Crystal; Space group; Theory; Average distance from Zr to its 16 nearest neighbors [Å]
Co4ScSi4Zr; Cmmm, #65; PBEsol; 2.951